Calculated properties

Crystal  Symmetry  System  Method  Result
monoclinic Ni₃IrTi₄Si₄  Pm, monoclinic  -  r²SCAN+rVV10  theoretical electronic band gap 0.00 eV
W3TaGeSi7  Cm  -  r2SCAN  average distance from the Ta site to its 10 nearest neighbors 2.676 Å
monoclinic AlInCu₂O₄  C2/m, monoclinic  -0.5% strain applied along the [100] axis  PBEsol  energy relative to the unstrained structure 0.426 meV per atom
ScBN2  Pmm2  -  r²SCAN+rVV10  ρ 3.380 g cm⁻³; mean NN distance 1.612 Å; unit cell dimension a 2.767 Å; b-axis lattice constant 5.186 Å; length of lattice vector c 5.737 Å; average distance from the Sc site to its 3 nearest neighbors 2.027 Å